With DFT (r2SCAN), we obtain for the 119Sn Mössbauer spectrum of Ca7Sn3O2 (Cmmm) a mean isomer shift against CaSnO3 or SnO2 of 1.84 mm/s.
Calculations on CaZr₄N₅ (Immm) with DFT (r2SCAN) yield a volume of 12 Å³ per atom.